Calculated properties

| Formula | Symmetry | System | Functional | Remark | Energy of formation [eV per atom] |
|---|---|---|---|---|---|
| CuAgSc2S4 | I-4 | 1 + 1 superlattice | DFT-LDA | doubtful: it includes the strain energy of another functional's geometry | -1.29 |
| bismuth niobate (BiNbO4) | #13 | - | MACE-MPA-0 (machine-learned potential) | - | -2.24 |